Computed values

## erlichmanite (osmium disulfide)
GGA-PBEsol results
D$_{calc}$: 9.576 g/cm3
mean NN distance: 2.281 Å
lattice parameter a: 5.609 Å
mean distance d$_{avg}$ of the 4 nearest atoms from the S site: 2.319 Å
experiment: density = 9.47 g/cm³ (cubic), a = 5.63 Å (C2 (pyrite type), diffraction)

## Sc4AlN5 (space group I4/mmm)
GGA-PBE results
D$_{calc}$: 4.186 g/cm3
mean NN distance: 2.149 Å
lattice parameter a: 3.154 Å
unit cell dimension c: 22.08 Å
mean distance d$_{avg}$ of the 6 nearest atoms from the Al site: 2.179 Å